First-principles data

crystal & space group & case & functional & remark & substitutional energy [eV] \\
\hline
orthorhombic Na$_2$AgP & Cmcm & Na-site Pb, 1 out of 16 & r²SCAN+rVV10 & - & 1.57 \\
hexagonal SrPtZn & P-6m2 & Zn-site Ni, 1 out of 8 & optB88-vdW & doubtful: it includes the strain energy of another functional's geometry & 0.71 \\